First-principles data

[r2SCAN meta-GGA] CuTa2O6 [Cmmm]: largest spin moment on one atom = 0.688 μB
[r2SCAN+SOC] Hf3Pd2Al3 [P-62m, hexagonal]: volume = 18 Å³ per atom
[DFT-LDA] Ca2BiI [P3m1, trigonal] (remark: without LO-TO splitting): highest zone-center phonon frequency = 215 cm⁻¹
[DFT (PBEsol)] Ga3Al2As4Sb [Cm]: hole mass (harmonic mean over directions) = 0.123 m_e
[DFT (PBEsol)] Zr4Ti4ZnAg3 [I4mm, tetragonal]: volume = 18 Å³ per atom
[OFR2] Ca2Ti2O5 [P4/mmm] (remark: doubtful: it includes the strain energy of another functional's geometry): formation energy = -3.0 eV per atom
[r2SCAN+D3(BJ)] VMoS2Se2 [R3m], -2.4% biaxial strain in the (0001) plane, other dimensions held: mean distance to the nearest neighbour = 2.399 Å, shortest distance from S to its first shell of neighbours = 2.324 Å, longest distance from S to its first shell of neighbours = 2.387 Å
[PBEsol+DMFT] Cu7Ru [Fm-3m, cubic]: calculated band gap = 0.0 eV
[DFT (PBEsol)] VCrFe4Pt18 [I4/mmm], -0.8% biaxial strain in the (001) plane (remark: not the ground state): lattice constant a = 5.417 Å, lattice constant c = 23.38 Å, density = 18.58 g/cm³, mean distance to the nearest neighbour = 2.706 Å, shortest distance from Pt to its first shell of neighbours = 2.703 Å, longest distance from Pt to its first shell of neighbours = 2.753 Å
[vdW-DF2] gray selenium, ε_[11-20] = +4.5%, uniaxial: energy relative to the unstrained cell = 2.028 meV/atom, uniaxial stress, positive in tension = 0.488 GPa
[mBEEF] MoCr5 [Cmmm, orthorhombic]: volume = 12 Å³ per atom
[WC] L1₂-ordered Pt3Ag (remark: doubtful): density of states within about 0.2 eV of the Fermi level = 0.947 states/eV per atom
[HSE06 hybrid DFT] chalcopyrite BeCN2 [I-42d, tetragonal]: density = 3.377 g/cm³, mean distance to the nearest neighbour = 1.533 Å, lattice constant a = 3.734 Å, lattice constant c = 6.918 Å, mean distance from the C site to its 4 nearest neighbours = 1.482 Å
[PET-OMat-S (machine-learned potential)] HfWO5 [Pm, monoclinic], (001) in-plane biaxial strain of -1%: volume = 13 Å³ per atom
[AM05] Fe3Co4Ge [P4/mmm, tetragonal]: calculated band gap = 0.0 eV
[HSE06 hybrid DFT] Nb3Ru3Ga2 [R3m], on the lattice of V3Ru3Ga2: calculated band gap = 0.0 eV